Calculated properties

With MS1, we obtain for a neutral C interstitial in LaZnSi (P63/mmc) (36-atom cell) a near-Fermi-level density of states (DOS, window half-width ≈ 0.4 eV) of 0.477 states/eV per atom.
With MS2, we obtain for HfTi2Ir2PdZnIn2 (Amm2) (remark: doubtful: it includes the strain energy of another functional's geometry) a formation energy of -0.59 eV per atom.